Calculated properties

LAK on r2SCAN geometries gives an O atom (bonded to 1 Ga and 2 Zn; to 1 Ga and 3 Zn without the defect; 2.48 Å from the defect) at an O vacancy (charge +2; the missing O was bonded to 1 In, 2 Ga and 1 Zn; nearest metals In at 2.3 Å, Zn at 2.3 Å, Ga at 2.4 Å, Ga at 2.7 Å and Ga at 2.9 Å) in non-crystalline InGaZnO4 (remark: such values missed their lab check; a learned potential made the glass; includes a lasting rearrangement of the glass; the sign means little, as η is near 1) a C_Q (e²qQ/h) of ¹⁷O of -3.07 MHz.
r2SCAN+rVV10 gives the reaction Si* + F* + HCl(g) → SiCl* + HF(g) at a top Si atom (originally bonded to 3 O and 1 F) on α-cristobalite SiO2(101) with 4.9 F per nm² (1.63 nm² cell) (remark: not checked against measurements) an energy change on ligand uptake of 0.54 eV.